rev-vdW-DF2 gives the band of the bend of SiH bonded to three Si (4 modes per cell) at the reacting site after the step SiH3Cl(g) → SiH3* + Cl* (at two bonded surface atoms (bare Si and bare Si)) on H/Si(110) (H-capped everywhere but the reacting site) (1.3 nm² surface cell) (remark: the product may have lower forms) a harmonic vibrational frequency (intensity-weighted average) of 617 1/cm. PBEsol at r2SCAN's lattice predicts that a boron interstitial (B_i) in quartz (SiO2) (P3221, trigonal) (charge +3, C2 symmetry, local vibrational mode: the highest of 4, in a phonon gap) (remark: its lab check passed, but had no case like this) has a harmonic vibrational frequency of 965 1/cm.